## monoclinic hafnium oxide
r2SCAN results
remark: doubtful: it includes the strain energy of another functional's geometry
energy relative to the Pca21 phase: -20.72 meV per atom